compound, system, functional, remark, result
P substituted for one Ta atom 3.7 Å beneath the N-terminated (10-11) surface of ε-TaN, -, rev-vdW-DF2, "metastable, as a structure with a displaced host atom lies lower", signed vertical distance of P above the clean slab's top atoms -3.35 Å; displacement Δr of P from its nominal lattice site 0.57 Å; r(P–nearest N) 1.80 Å; Bader effective charge of P 0.99 e; maximum displacement of the host atoms 0.11 Å
P in place of one Si atom in the top plane of the Si/Ti-terminated C54-TiSi2(131) surface, axis convention a < b < c, rev-vdW-DF2, -, signed vertical distance of P above the clean slab's top atoms 0.02 Å; displacement Δr of P from its nominal lattice site 0.14 Å; r(P–nearest Si) 2.46 Å; r(P–nearest Ti) 2.47 Å; Bader effective charge of P -1.09 e; maximum displacement of the host atoms 0.16 Å
Al-terminated θ-CuAl2(001) slab with one P-for-Al substitution in its top atomic layer, -, rev-vdW-DF2, -, signed vertical distance of P above the clean slab's top atoms 0.11 Å; displacement Δr of P from its nominal lattice site 0.39 Å; r(P–nearest Cu) 2.40 Å; r(P–nearest Al) 2.54 Å; Bader effective charge of P -1.05 e; maximum displacement of the host atoms 0.50 Å